Calculated properties

[DFT-PBEsol] Al3CrNi2O8 in R-3m: formation energy = -2.17 eV/atom
[SevenNet-0+D3(BJ) (machine-learned potential)] Ga2Hg3O6 in R-3c: formation energy = -0.85 eV/atom
[DFT-r2SCAN] VNbTi2O8 in Pmmm: volume = 10.7 Å³/atom
[rev-vdW-DF2] Sc2GeAt2 in R-3m, -1% biaxial strain in the (0001) plane: volume = 29.1 Å³/atom
[rev-vdW-DF2] SnSi3O6 in R3, in the SnGe3O6 lattice: elastic constant C33 = 13.59 GPa, elastic constant C44 = 7.92 GPa, Poisson's ratio (Hill average) = 0.214
[DFT-PBEsol] Ag3In4 in R-3m: formation energy = 0.03 eV/atom
[PET-OMat-S (machine-learned potential)] GeNiSi in Pnma (remark: without LO-TO splitting): highest zone-center phonon frequency = 334 cm-1
[DFT-PBEsol] Y4S3O4 in Amm2, pressure: 4.5 GPa: volume = 15.8 Å³/atom
[DFT-HSE06] CuAl8 in I4/mmm, +1% biaxial strain in the (001) plane: volume = 16.0 Å³/atom
[SevenNet-l3i5 (machine-learned potential)] NbTaSc2O8 in P2: formation energy = -3.10 eV/atom
[DFT-PBEsol] CdZn3Pt4Hf4 in P-1, (010) biaxial strain, ε = +2.4%: density of states within about 0.4 eV of the Fermi level = 0.452 states/eV per atom, energy relative to the unstrained cell = 16.59 meV/atom, mean in-plane stress, positive in tension = 6.329 GPa
[DFT-HSE06] LaPtPb2Si in I4mm, -2.4% uniaxial strain along [110]: density of states within about 0.2 eV of the Fermi level = 0.266 states/eV per atom
[DFT-PBEsol] Ba2Mo2NO5 in P4/mmm: formation energy = -2.29 eV/atom
[DFT-PBEsol] Ir3Ru13 in P4/mmm: volume = 14.0 Å³/atom
[DFT (LDA)] ZnPo in Fm-3m (remark: without LO-TO splitting): highest zone-center phonon frequency = 105 cm-1
[DFT-PBEsol] ScPbIO6 in P312 (remark: doubtful: two programs disagree under PBEsol): formation energy = -1.42 eV/atom